Calculated properties

According to HSE06 on r2SCAN geometries, an O atom (bonded to 1 In, 1 Ga and 1 Zn; to 1 In, 1 Ga and 2 Zn without the defect; 2.65 Å from the defect) at interstitial H (charge -1; as a hydroxyl; nearest metals Zn at 2.6 Å, Ga at 2.7 Å, In at 2.7 Å, Zn at 2.8 Å and Ga at 2.8 Å) in amorphous-phase InGaZnO4 (remark: such values missed their lab check; a learned potential made the glass; metals trap two of the electrons, and in HSE06 such forms are almost never as stable as charge +1) has a nuclear quadrupole coupling constant C_Q of ¹⁷O of 4.96 MHz. At the r²SCAN level, an O atom (bonded to 2 Ga and 2 Zn at 1.87 to 2.08 Å) in a-InGaZnO (In:Ga:Zn = 1:1:4) (defect-free, melt-quenched sample 4) (remark: such values missed their lab check; a learned potential made the glass) shows a nuclear quadrupole coupling constant C_Q of ¹⁷O of -2.58 MHz and an asymmetry parameter of the nuclear quadrupole interaction of 0.61. At the HSE06 on r2SCAN geometries level, an O atom (bonded to 1 In and 2 Ga; 2.95 Å from the defect) at interstitial H (charge +1; as a hydroxyl; nearest metals Zn at 2.6 Å, In at 2.6 Å, In at 2.8 Å, Zn at 2.8 Å and Ga at 3.0 Å) in a-InGaZnO (In:Ga:Zn = 1:1:2) (remark: such values missed their lab check; a learned potential made the glass) shows a nuclear quadrupole coupling constant C_Q of ¹⁷O of 5.28 MHz. At the LAK on r2SCAN geometries level, an O atom (bonded to 3 In; 2.83 Å from the defect) at an O vacancy (charge 0; the missing O was bonded to 4 In; nearest metals In at 2.2 Å, In at 2.2 Å, In at 2.4 Å, In at 2.4 Å and In at 3.1 Å) in a-InGaZnO (In:Ga:Zn = 4:2:3) (remark: such values missed their lab check; a learned potential made the glass) shows a nuclear quadrupole coupling constant C_Q of ¹⁷O of 4.56 MHz.